Br2ClY (C2/m) by RS-DDH -> calculated widest DOS gap near the Fermi level E_F 6.343 eV, calculated energy gap between occupied and unoccupied states 6.343 eV
FeGa3Nb2 (P6_3/mmc) by PBEsol -> lowest Γ-point phonon frequency excluding acoustic modes (imaginary reported as negative) 92.59 cm-1
Ag2InY5 (I4/mcm), neutral O interstitial (O_{i}), 32 atoms/cell by PBEsol -> electronic DOS in a window of about ±0.4 eV centered on the Fermi energy 1.147 states/eV per atom
copper metasilicate (CuSiO3) (Pmma), Mg substituting for Si (Mg_{Si}), with 25% magnesium by mBJ (remark: not the ground state) -> total magnetization of the cell 2 μB, highest spin magnetic moment among all atomic sites 0.560 μB
(100) Ag4Mg2Sr surface (I4/mmm), 3.6 Å thick film by BLYP -> work function 4.0 eV
AgS4Zr2 (Fd-3m) by r2SCAN+D3(BJ)-ATM -> electronic DOS in a window of about ±0.4 eV centered on the Fermi energy 0.395 states/eV per atom
(10-10) PdSnU surface (P6_3/mmc), 8.5 Å thick film by PBEsol+D3(BJ) -> magnetic moment per atom 0.9 Bohr magnetons per atom
Mo3Nb4Ru7 (P2/m), Ta substituting for Mo (Ta_{Mo}) (8-fold site), 1 of 6 replaced by PET-OMAD-S (machine-learned potential) -> ΔE_sub -1.1 eV
2H-cuprous aluminate (P6_3/mmc), Pd substituting for Al (Pd_{Al}), 1 of 8 replaced by r2SCAN -> total magnetization of the cell 1.003 μB, highest spin magnetic moment among all atomic sites 0.648 μB
(100) HgS2Tl4 surface (P-1), 7.8 Å thick film by PBEsol -> VBM depth below vacuum 4.1 eV
(001) Ir6Ti5Zn surface (Immm), 18.5 Å thick film by optPBE-vdW -> work function 4.7 eV
Ag2FeIr3Rh10 (Pmm2), close dopant pair by r2SCAN -> shortest Ag–Ag distance 2.726 Å
AlBa2 (I4/mmm), Hg substituting for Al (Hg_{Al}), 1 of 9 replaced by HSE06 -> electronic DOS in a window of about ±0.4 eV centered on the Fermi energy 0.725 states/eV per atom
Ga6N5Sb (Pm), neutral missing Ga atom (v_{Ga}) (site 3 of 6), relative to the pure elements, supercell of 24 atoms by r2SCAN -> defect formation energy -0.4 eV
Ag2PbSnCl6 (R3), neutral Ag vacancy (site 1 of 2), 30-atom cell by r2SCAN -> calculated widest DOS gap near the Fermi level E_F 2.312 eV, calculated energy gap between occupied and unoccupied states 0.333 eV
Mg3Cd4S6Se (Cm), Au substituting for Cd (site 1 of 4), 1 in 8 by HSE06 -> calculated widest DOS gap near the Fermi level E_F 1.492 eV, calculated energy gap between occupied and unoccupied states 0.625 eV, total magnetization of the cell 1 μB, highest spin magnetic moment among all atomic sites 0.309 μB
(11-20) In2IrMg4Pt surface (P-6m2), 11.5 Å thick film by HSE06 -> work function 4.2 eV
Au3FrSe2 (P-3m1) by r2SCAN -> unit cell dimension a 6.483 Å, unit-cell edge length c 5.335 Å
PdSiTi (Pnma) by PBEsol+DMFT -> highest long-lived on-site d-electron moment in the paramagnetic (PM) phase 0.076 μB, maximum instantaneous local moment of a d shell 1.630 μB
ScAgCuAl (F-43m), Pb substituting for Al, 1 in 8 by PET-MAD-S 1.6 (machine-learned potential) -> ΔE_sub 0.6 eV
Cd3Mg3S8Zn2 (P-4), neutral missing Zn atom (v_{Zn}) (site 1 of 2), 32 atoms/cell by DD-r2SCANH (remark: doubtful: the cell, or its vacuum, may be too small for this result) -> calculated widest DOS gap near the Fermi level E_F 2.190 eV, calculated energy gap between occupied and unoccupied states 0.960 eV
Fe2GaO9Sr3 (P-3m1), neutral missing Sr atom (v_{Sr}) (site 1 of 2), 45 atoms/cell by r2SCAN+rVV10 -> electronic DOS in a window of about ±0.4 eV centered on the Fermi energy 0.223 states/eV per atom, spin polarisation near the Fermi level -6.56 %, total magnetization of the cell 19.78 μB, highest spin magnetic moment among all atomic sites 2.712 μB
(11-20) Al3As2InSb2 surface (P3m1), 10.6 Å thick film by r2SCAN -> E_surf 0.4 J m⁻²
antimony(III) telluride (Sb2Te3) (P-3m1), ultrathin sheet, 1-layer slab by SCAN+rVV10 -> VBM depth below vacuum 5.1 eV
PtNiCu2Al6 (Cm) by PBEsol -> bulk modulus 133 GPa
Al2Cu3ScSe8Si (P-4) by r2SCAN -> D_calc 4.577 g/cc, mean nearest-neighbor separation 2.383 Å, unit cell dimension a 5.621 Å, unit-cell edge length c 10.90 Å, mean nearest-neighbour (NN) distance of scandium for a coordination number of 4 2.566 Å, mean nearest-neighbour (NN) distance of aluminum for a coordination number of 4 2.405 Å
Ge2Sb4SeTe7 (Pm), neutral Se antisite on the Sb site (Se_{Sb}) (site 1 of 4), relative to the pure elements, supercell of 28 atoms by r2SCAN+rVV10 -> defect formation energy 0.8 eV
(11-20) BaNi2Si surface (P6_3/mmc), 10.0 Å thick film by OFR2 -> work function 2.7 eV
In3La2Rh2 (C2/m) by MACE-MPA-0 (machine-learned potential) -> volume per atom 24 A^3/atom
(001) AsSn3Te2 surface (C2/m), 6.6 Å thick film by r2SCAN -> calculated VBM–CBM gap 0.0 eV
Fe3Ge (Fm-3m), In substituting for Fe (In_{Fe}) (next to 4 Fe and 4 Ge), with 16.7% indium by PBEsol+DMFT -> highest long-lived on-site d-electron moment in the paramagnetic (PM) phase 1.758 μB, maximum instantaneous local moment of a d shell 2.298 μB
C3CrMoW (P3m1) by PBEsol (remark: without LO-TO splitting) -> top zone-centre optical mode 736 cm-1